Calculated properties

Si(NMe2)4 adsorbed on bare Cu(111), molecularly adsorbed at 1.14 per nm² by r2SCAN+rVV10 → net charge of the adsorbed species by Bader partitioning 0.01 e, Δφ upon adsorption -1.10 eV
EtOH adsorbed on α-cristobalite SiO2(101) with 2.4 OSiMe3 and 2.4 OH per nm², molecularly adsorbed at 0.61 per nm² by r2SCAN+rVV10 (remark: one of several forms of this termination) → net charge of the adsorbed species by Bader partitioning 0.02 e, adsorption-induced vacuum level shift -0.07 eV
SiHF/IrSi(011), Si-terminated, axes b < a < c by rev-vdW-DF2 → net charge of the adsorbed species by Bader analysis 0.75 e, adsorbate-induced work function change, one adsorbate per 1.57 nm² 0.08 eV, highest harmonic vibrational frequency of the adsorbate 2108 1/cm
Hf(NH) on the Hf/N-terminated (100) surface of HfN by rev-vdW-DF2 (remark: the program warned about an electronic state) → net charge of the adsorbed species by Bader analysis -0.24 e, adsorbate-induced work function change, one adsorbate per 1.03 nm² 0.09 eV, highest harmonic vibrational frequency of the adsorbate 3416 1/cm
C adatom on Rh(111) already carrying 6.0 I atoms/nm², supercell area of 1.01 nm² by rev-vdW-DF2 → net charge of the adsorbed species by Bader analysis -0.37 e, work function shift upon adsorption 0.10 eV, highest harmonic vibrational frequency of the adsorbate 613 1/cm
Ir(Me-amd)(CO) adsorbed on Al/Ir-terminated IrAl(110), Me-amd: N,N'-dimethylacetamidinate by rev-vdW-DF2 → net charge of the adsorbed species by Bader analysis -1.18 e, adsorbate-induced work function change, one adsorbate per 1.02 nm² -1.08 eV, highest harmonic vibrational frequency of the adsorbate 3075 1/cm
CO adsorbed on the clean Co(0001) surface, molecularly adsorbed at 1.19 per nm² by r2SCAN+rVV10 → net charge of the adsorbed species by Bader partitioning -0.52 e, Δφ upon adsorption 0.29 eV, absolute value of the Hirshfeld magnetic moment on the adsorbate 0.21 μ_B
SiHI adsorbed on Si/Ti-terminated C54-TiSi2(131) (axes a < b < c) by rev-vdW-DF2 → net charge of the adsorbed species by Bader analysis -0.59 e, adsorbate-induced work function change, one adsorbate per 1.11 nm² 0.17 eV, highest harmonic vibrational frequency of the adsorbate 1563 1/cm
HfCl4 on a-Si3N4 with 4.3 F and 4.3 NH per nm², molecularly adsorbed at 0.86 per nm² by r2SCAN+rVV10 (remark: one small patch, and a learned potential made the glass; the surface is metastable, as it has a lower form) → net charge of the adsorbed species by Bader partitioning -0.06 e, adsorption-induced vacuum level shift 1.22 eV
Ti(HF)(NH)F3 adsorbed on N/Ti-terminated TiN(100) by rev-vdW-DF2 (remark: some starts fell apart, so it may be short-lived) → net charge of the adsorbed species by Bader analysis -1.11 e, adsorbate-induced work function change, one adsorbate per 1.07 nm² 0.82 eV, highest harmonic vibrational frequency of the adsorbate 3427 1/cm
Co(CH3N(CH2)CH2CH2N(CH3)CH3) adsorbed on Co/Si-terminated CoSi(100) by rev-vdW-DF2 → net charge of the adsorbed species by Bader analysis -0.08 e, adsorbate-induced work function change, one adsorbate per 1.17 nm² -1.63 eV, highest harmonic vibrational frequency of the adsorbate 3028 1/cm
adsorbed Cl atom on the Si-terminated CoSi2(111) surface precovered with 2.7 Co atoms/nm², supercell area of 1.12 nm² by rev-vdW-DF2 → net charge of the adsorbed species by Bader analysis -0.58 e, work function shift upon adsorption 0.28 eV, highest harmonic vibrational frequency of the adsorbate 254 1/cm
CH3NCH adsorbed on Si/Ti-terminated Ti5Si3(0001) by rev-vdW-DF2 (remark: the program warned about an electronic state) → net charge of the adsorbed species by Bader analysis -1.52 e, adsorbate-induced work function change, one adsorbate per 1.44 nm² -0.48 eV, highest harmonic vibrational frequency of the adsorbate 3005 1/cm
CH3C surface species on a Mo5Si3(110) slab with silicon termination by rev-vdW-DF2 → net charge of the adsorbed species by Bader analysis -1.05 e, adsorbate-induced work function change, one adsorbate per 1.01 nm² -0.19 eV, highest harmonic vibrational frequency of the adsorbate 2964 1/cm
SiHMe3 adsorbed on a free monolayer of h-BN, molecularly adsorbed at 0.74 per nm² by r2SCAN+rVV10 → net charge of the adsorbed species by Bader partitioning -0.01 e, adsorption-induced vacuum level shift 0.17 eV
MeSO3H adsorbed on Si(100)-(2×1), with one OH and one H on each dimer, and every OH on the same side of the row, molecularly adsorbed at 0.85 per nm² by r2SCAN+rVV10 (remark: at best metastable, as a reacted form is lower in r2SCAN+rVV10) → net charge of the adsorbed species by Bader partitioning -0.06 e, adsorption-induced vacuum level shift -0.28 eV
atomic Ni adsorbed on Ni(111) by rev-vdW-DF2 → net charge of the adsorbed species by Bader analysis 0.08 e, adsorbate-induced work function change, one adsorbate per 0.85 nm² -0.45 eV, highest harmonic vibrational frequency of the adsorbate 220 1/cm
Mo(CH2CHCH2)(CO)2 on the (111) surface of molybdenum by rev-vdW-DF2 → net charge of the adsorbed species by Bader analysis -2.34 e, adsorbate-induced work function change, one adsorbate per 1.2 nm² -0.10 eV, highest harmonic vibrational frequency of the adsorbate 3054 1/cm
C2H4 adsorbed on fluorinated α-Al2O3(0001), with 15.3 bridging F per nm², coverage 0.73 per nm², intact by r2SCAN+rVV10 → net charge of the adsorbed species by Bader partitioning 0.02 e, adsorption-induced vacuum level shift -0.02 eV
HNMe2 adsorbed on θ-TaN(0001), with a full layer of NH in the places of the next N, molecularly adsorbed at 1.12 per nm² by r2SCAN+rVV10 (remark: an idealized termination) → net charge of the adsorbed species by Bader partitioning -0.02 e, Δφ upon adsorption 0.28 eV
CH2CC(C)CHCHC on the Ni/Si-terminated (111) surface of NiSi by rev-vdW-DF2 → net charge of the adsorbed species by Bader analysis -3.54 e, adsorbate-induced work function change, one adsorbate per 1.16 nm² -0.56 eV, highest harmonic vibrational frequency of the adsorbate 3107 1/cm
Sc(CH3)I2 on the Al/Sc-terminated (111) surface of Al3Sc by rev-vdW-DF2 → net charge of the adsorbed species by Bader analysis -0.44 e, adsorbate-induced work function change, one adsorbate per 1.16 nm² 0.09 eV, highest harmonic vibrational frequency of the adsorbate 2896 1/cm
HI adsorbed on Al/Ni-terminated NiAl(110) precovered with 4.3 I per nm², 0.94 nm² cell by rev-vdW-DF2 → net charge of the adsorbed species by Bader analysis -0.03 e, work function shift upon adsorption 0.07 eV, highest harmonic vibrational frequency of the adsorbate 2065 1/cm
Si-terminated MoSi2(10-11) slab (hexagonal bulk structure) with HCO adsorbed by rev-vdW-DF2 → net charge of the adsorbed species by Bader analysis -1.73 e, adsorbate-induced work function change, one adsorbate per 1.07 nm² -0.15 eV, highest harmonic vibrational frequency of the adsorbate 3011 1/cm